Formula & Case & Method & Remark & Result \\
\hline
AbC/AcB structure of antiparallel (AP) bilayer SnS₂ & out-of-plane pressure of 2 GPa, stacking labeled bottom to top, anions in uppercase & optB86b-vdW & not checked against measurements; sensitive to the choice of valence shells & interlayer spacing between the facing atomic planes 2.672 Å \\
*SiH₄ → *SiH₃ + *H over Mo(110) & - & rev-vdW-DF2 & not checked against measurements & reaction energy (each species adsorbed separately) -0.37 eV \\